When MgPt3O6 in Cmmm (temperature: 300, mass of: Mg, mass: 195.0) is calculated with Boltzmann equation in the hybrid HSE06, with Mg's mass set to 195, the wave-like tunneling fraction of κL at room temperature from the HSE06 Boltzmann transport equation with one element's atomic mass altered is 0.92 %, the proportion of heat-carrying phonon scattering due to 4-phonon interactions at room temperature (Peierls-Boltzmann equation, HSE06 hybrid functional, one element assigned a different mass) is 7.7 %, the median mean free path for heat conduction at room temperature from the phonon Boltzmann equation with HSE06 and a modified mass for one element is 42.1 nm, the lattice thermal conductivity along the a axis at room temperature from the Boltzmann transport equation using HSE06, with the mass of one element altered is 17.59 W/m-K, the lattice thermal conductivity along the b axis at room temperature from the Boltzmann transport equation in HSE06 with the atomic mass of one element changed is 13.23 W/m-K and the κph parallel to c at room temperature from the Peierls–Boltzmann equation at the HSE06 level, with one element assigned a different mass is 28.92 W/m-K.
We ran an independent-particle absorption spectrum (r2SCAN+rVV10, shifted to HSE06's gap) on CuBS2 in I-42d and found that its theoretical optical absorption edge minus bandgap is 0.60 eV, its birefringence at 589 nm is 0.039 and its refractive index at 589 nm is 2.83.